Computed values

Q: What does PW6B95-D3(BJ)//ωB97X-D3(BJ) give for the vapor-phase conversion of ReCl5 and AlH(CH3)2 into ReHCl4 and Al(CH3)2Cl by exchange of ligands (remark: not checked against measurements; strong spin-orbit coupling is left out)?
A: The reaction enthalpy at 298 K is -107.3 kJ/mol.

Task: estimate the ωB97M-V//ωB97X-D3(BJ) result for the protonolysis reaction Al(CH3)(NH2)Cl(g) + NH3(g) → Al(NH2)2Cl(g) + CH4(g).
Answer: reaction enthalpy at 298 K -83.5 kJ/mol, Gibbs energy of reaction at 100 °C and 1 bar -76.8 kJ/mol, Gibbs energy of reaction at 200 °C and 1 bar -75.4 kJ/mol, Gibbs energy of reaction at 300 °C and 1 bar -74.0 kJ/mol and Gibbs energy of reaction at 400 °C and 1 bar -72.8 kJ/mol

Q: What does PBE0-D3(BJ)//ωB97X-D3(BJ) give for gas-phase abstraction from SiH(CH3)3 by atomic fluorine to form SiH(CH2)(CH3)2 and HF?
A: The reaction enthalpy at 298 K is -137.8 kJ/mol.

Task: estimate the r²SCAN-D4//ωB97X-D3(BJ) result for the oxidative addition of PH3 to Ir(acac)(CO)2 to form IrH(acac)(PH2)(CO)2 in the gas phase (acac: acetylacetonate) (remark: the same calculation in ωB97M-V missed its lab check on transition metals' reaction enthalpies).
Answer: reaction enthalpy at 298 K -22.0 kJ/mol

Q: What does PW6B95-D3(BJ)//ωB97X-D3(BJ) give for the protonolysis reaction W(CH3)5Cl(g) + HCl(g) → W(CH3)4Cl2(g) + CH4(g) (remark: the same calculation in ωB97M-V missed its lab check on transition metals' reaction enthalpies)?
A: The reaction enthalpy at 298 K is -141.3 kJ/mol.

Q: What does ωB97M-V//ωB97X-D3(BJ) give for the gas-phase ligand exchange In(C2H5)2F + Zn(C2H5)2 → In(C2H5)3 + Zn(C2H5)F (remark: not checked against measurements)?
A: The reaction enthalpy at 298 K is 6.7 kJ/mol, the Gibbs energy of reaction at 100 °C and 1 bar is 11.3 kJ/mol, the Gibbs energy of reaction at 200 °C and 1 bar is 12.6 kJ/mol, the Gibbs energy of reaction at 300 °C and 1 bar is 13.9 kJ/mol and the Gibbs energy of reaction at 400 °C and 1 bar is 15.2 kJ/mol.

Task: estimate the PBE0-D3(BJ)//ωB97X-D3(BJ) result for the gas-phase reaction HfI4 + cyclo[OSiH2OSiH2OSiH2OSiH2] → Hf(OSiH2OSiH2OSiH2OSiH2I)I3 (second reactant: a molecular model of a siloxane ring of four Si; surface modeled: silica) (remark: not checked against measurements; the new group bends back onto the metal, which a surface may not allow).
Answer: reaction enthalpy at 298 K -23.4 kJ/mol

Q: What does ωB97M-V//ωB97X-D3(BJ) give for vapor-phase SiF2 insertion into a bond of MoI4 producing Mo(SiF2I)I3 (remark: this method missed its lab check on transition metals' reaction enthalpies)?
A: The reaction enthalpy at 298 K is -114.5 kJ/mol, the Gibbs energy of reaction at 100 °C and 1 bar is -54.0 kJ/mol, the Gibbs energy of reaction at 200 °C and 1 bar is -37.2 kJ/mol, the Gibbs energy of reaction at 300 °C and 1 bar is -20.5 kJ/mol and the Gibbs energy of reaction at 400 °C and 1 bar is -3.9 kJ/mol.